Calculated properties

| Crystal | Symmetry | Case | Functional | Remark | Work function φ [eV] |
|---|---|---|---|---|---|
| ZrNbSe4 | P2/m | sheet, 2 layers | LDA | - | 5.35 |
| Zr2TaC2N | P3m1 | (11-20) surface, 8.1 Å film | GGA-PBEsol | - | 3.23 |
| Pd2Te2SeS | - | Cl substituting for Se in a sheet, 1 in 4 | HSE06+D3(BJ) | doubtful | 6.24 |
| CaAg4ZnGa2 | R-3m | (10-10) surface, 6.4 Å film | HSE06 | - | 3.61 |
| BaGa5 | P6/mmm | (10-10) surface, 7.9 Å film | BEEF-vdW | - | 4.11 |
| Sc6Al2O(111) slab | Fm-3m | film 20.2 angstroms in thickness | GGA-PBEsol | - | 3.89 |
| TiMoSi4 | C2/m | (001) surface, 21.2 Å film | GGA-PBEsol | - | 4.34 |
| BaIrO3 | P63mc | (11-20) surface, 11.4 Å film | GGA-PBEsol | - | 4.11 |
| NdFe2Si2 | I4/mmm | (101) surface, 7.3 Å film | PBEsol+U+SOC | - | 4.63 |
| HfMoN2(100) slab | Pnma | film 10.9 angstroms in thickness | HSE06 | - | 4.46 |
| Mg5Hf3 | P4/mmm | (110) surface, 11.0 Å film | GGA-PBEsol | - | 3.75 |
| NbGeAs(100) slab | P4/nmm | film 5.3 angstroms in thickness | HSE06 | - | 4.62 |
| Sc3PdGa2 | - | (101)-oriented slab, ~9 Å thick ({310} of the parent cubic lattice), outermost Ga replaced by Pb | GGA-PBEsol | - | 3.62 |
| Y3Al(111) slab | Pm-3m | film 5.4 angstroms in thickness | LDA | - | 3.62 |
| RbO8(100) slab | C2/m | film 10.5 angstroms in thickness | GGA-PBEsol | - | 4.83 |
| CaYRh4Sn2 | P-6m2 | (11-20) surface, 6.7 Å film | HSE06 | - | 3.76 |
| YZrZn2(110) slab | Fm-3m | film 7.2 angstroms in thickness | GGA-PBEsol | - | 3.77 |
| ScRh2Si | I4/mmm | (100) surface, 8.2 Å film | mBEEF | - | 3.97 |
| Co2Sb3(10-11) slab | R-3c | film 10.5 angstroms in thickness | v2-sregTM | - | 4.63 |
| HfNbIn(110) slab | I4mm | film 22.6 angstroms in thickness | r²SCAN | - | 4.48 |
| Zr4N5 | C2/m | (001) surface, 20.4 Å film | rMS-RPBEl | - | 3.17 |
| ScAuZnAl | F-43m | (110) surface, 6.8 Å film | r²SCAN | - | 4.12 |
| Nb2IrPd(110) slab | P4/mmm | film 7.9 angstroms in thickness | GGA-PBEsol | - | 4.28 |
| Ta4NbIr5(110) slab | P4/mmm | film 8.1 angstroms in thickness | GGA-PBEsol | - | 4.75 |
| Sr2AgZn(110) slab | P4/mmm | film 8.2 angstroms in thickness | HSE06 | - | 2.70 |
| Cu8Sb | - | (110)-oriented slab, slab thickness of about 11 Å | GGA-PBEsol | - | 4.69 |
| Ba2Rh2Zn(11-20) slab | R-3m | film 8.9 angstroms in thickness | r²SCAN | - | 2.41 |
| BaFe2Si2(101) slab | I4/mmm | film 11.4 angstroms in thickness | r²SCAN | - | 3.96 |
| NbPdSi(10-10) slab | P-62m | film 9.2 angstroms in thickness | HSE12s | - | 4.23 |
| TaRh2(001) slab | I41/amd | film 17.9 angstroms in thickness | LDA | - | 5.03 |
| VAl5 | - | (10-10)-oriented slab, ~13 Å slab cut parallel to {11-20} of the hexagonal parent structure, with In occupying the outermost Al sites | GGA-PBEsol | - | 4.10 |
| MgLaSi2(110) slab | I41/amd | film 6.0 angstroms in thickness | r²SCAN | - | 3.47 |